DFT results

[rev-vdW-DF2] α-cristobalite SiO2(101) with 4.9 single silanols per nm², band of the bend of OH bonded to Si (mixed with the rock of CH3 bonded to C; antisymmetric N-C stretch of CH2 bonded to C and N; the higher in wavenumber of 2 such; one mode per cell) at the reacting site after the step O-SiMe3* + SiH2(NEt2)2 → O-SiH2(NEt2)* + SiMe3(NEt2) (earlier: SiMe3(NMe2) binds at O-H and loses NMe2 as HNMe2), 1.6 nm² cell (remark: not checked against measurements; the product may have lower forms): per-cell infrared absorption intensity for light polarized normal to the surface = 1.3 km/mol
[rev-vdW-DF2] hydroxyl-terminated α-Al2O3(0001) (15.3 μ-OH/nm²), band of the skeletal bend at C bonded to three C and Ru (the higher in wavenumber of 2 such; one mode per cell) at the reacting site after the step Ru(dmbd)(CO)3 → Ru(dmbd)(CO)2* + CO (dmbd = 2,3-dimethylbutadiene), 1.4 nm² cell (remark: not checked against measurements; the product may have lower forms): per-cell infrared absorption intensity for light polarized normal to the surface = 0.1 km/mol
[rev-vdW-DF2] bare Si(001)-2×1, band of the antisymmetric deformation of GeH3 bonded to Ge (2 modes per cell) at the reacting site after the step GeH4(g) → GeH3* + H* (at neighbouring atoms of two dimers in one row (bare Si and bare Ge)), 2.4 nm² cell (remark: not checked against measurements; the product may have lower forms): per-cell infrared absorption intensity for light polarized normal to the surface = 0.8 km/mol
[PBEsol] AlN(10-10) passivated with one NH2 group on every outermost Al and one H atom on every outermost N, band of the symmetric N-C stretch of CH3 bonded to N (3 modes per cell) at the reacting site after the step N-H* + Hf(NMe2)4 → N-Hf(NMe2)3* + HNMe2, 0.9 nm² cell (remark: not checked against measurements; the product may have lower forms; rough, from few k-points): per-cell infrared absorption intensity summed over x and y in the surface plane = 440 km/mol
[r²SCAN+rVV10] β-Si3N4(0001) surface terminated with 6.0 NH2 and 6.0 NH per nm², band of the rock of NH2 bonded to Si (3 modes per cell) at the reacting site before the step N-H* + SiPh(OMe)3 → N-SiPh(OMe)2* + MeOH, 1.5 nm² cell (remark: not checked against measurements): per-cell infrared absorption intensity for light polarized normal to the surface = 4.3 km/mol
[PBEsol] amorphous InGaZnO4 with 6.9 OH per nm², band of the antisymmetric Si-Cl stretch of Cl bonded to Si (3 modes per cell) at the reacting site after the step O-H* + Si2Cl6 → O-Si(SiCl3)Cl2* + HCl (SiCl3 = trichlorosilyl), 1.2 nm² cell (remark: not checked against measurements; one small patch, and a learned potential made the glass; the product may have lower forms; rough, from few k-points): per-cell infrared absorption intensity summed over x and y in the surface plane = 160 km/mol
[PBEsol] Mo(110), with half a layer of O in threefold hollows (2×1), band of the in-plane vibration of H bonded to three Mo (mixed with the up-and-down vibration of H bonded to three Mo; the higher in wavenumber of 2 such; 2 modes per cell) at the reacting site after the step H2 → H* + H* (H2 dissociates at a bond to H), 1.1 nm² cell (remark: not checked against measurements; the product may have lower forms): per-cell infrared absorption intensity for light polarized normal to the surface = 1.3 km/mol
[r²SCAN+rVV10] Ru(0001) covered by a quarter monolayer of hcp-hollow O in a (2×2) structure, band of the symmetric Ru-O stretch of O bonded to Mo and two Ru (one mode per cell) at the reacting site after the step MoO2Cl2 → MoO2Cl* + Cl*, 1.0 nm² cell (remark: not checked against measurements; the product may have lower forms): per-cell infrared absorption intensity for light polarized normal to the surface = 3.2 km/mol
[rev-vdW-DF2] bare bixbyite In2O3(111), band of the antisymmetric Mo-O stretch of O bonded to In and Mo (2 modes per cell) at the reacting site after the step MoO2Cl2 → MoO2Cl* + Cl*, 1.8 nm² cell (remark: not checked against measurements; other bonds also changed, which the equation doesn't show; the product may have lower forms): per-cell infrared absorption intensity for light polarized normal to the surface = 1.1 km/mol
[r²SCAN+rVV10] HfO2(-111) (monoclinic, clean surface), band of the C-H stretch of CH3 bonded to N (the higher in wavenumber of 2 such; one mode per cell) at the reacting site after the step SiMe2(NMe2)2 → SiMe2(NMe2)* + NMe2*, 1.3 nm² cell (remark: not checked against measurements; the product may have lower forms): per-cell infrared absorption intensity for light polarized normal to the surface = 0.4 km/mol
[PBEsol] pristine Ir(111) slab, band of the C-C stretch of CH bonded to two C and Ir (mixed with the bend of CH bonded to two C and Ir; the 2nd highest in wavenumber of 3 such; one mode per cell) at the reacting site after the step RuCp2 → Ru(C5H5)* + C5H5*, 1.0 nm² cell (remark: not checked against measurements; the product may have lower forms): per-cell infrared absorption intensity for light polarized normal to the surface = 0.0 km/mol